Simulation summary

Calculations on zinc telluride (-1% biaxial strain parallel to (001)) with r2SCAN+D3(BJ)+SOC yield a strain-induced change in total energy of 1.237 meV per atom and a direction-averaged in-plane stress σip (positive for tension) of -0.714 GPa. Calculations on ordered Ba₀.₂₅Ca₀.₇₅Te (Pm-3m) (using the BaSr₃Te₄ cell parameters) with hybrid DFT (HSE06) yield a calculated minimum direct band gap of 2.559 eV. With PET-OMAD-S (machine-learned potential), we obtain for Ba₃STe₂ (P-3m1) an enthalpy of formation of -1.85 eV per atom. Calculations on Cu2CdI4 (P-42m) with GFN1-xTB (tight binding) yield a directionally averaged hole effective mass (harmonic mean) of 1.005 m0, a Hill-averaged shear modulus GH of 10.64 GPa, a Hill-averaged Young's modulus of 27.54 GPa, an elastic modulus C11 of 30.94 GPa and an elastic modulus C12 of 18.43 GPa. Calculations on TaNbPdNi (P4mm) with HISS+SOC yield an electronic DOS in a window of about ±0.2 eV centered on the Fermi energy of 0.374 states/eV per atom and a mean carrier speed at the Fermi energy of 5.676 10⁵ m/s. Calculations on V3WGa2C2 (P3m1) with PET-OMat-S (machine-learned potential) yield a volume of 12.4 A^3/atom. Calculations on ZrTiV10 (C2/m) with PET-OMat-S (machine-learned potential) yield an enthalpy of formation of 0.09 eV per atom. With BEEF-vdW, we obtain for TaAu (P4/mmm) a calculated E_gap of 0.00 eV.